Computed values

The F_As defect in zinc-blende GaAs (F-43m) (orthorhombic C_2v center, charge q = +2) was studied in PBEsol at r2SCAN's lattice, where its mean F–Ga distance over 2 neighbors of the defect F atom in a 64-site cell with one k-point equals 2.058 Å.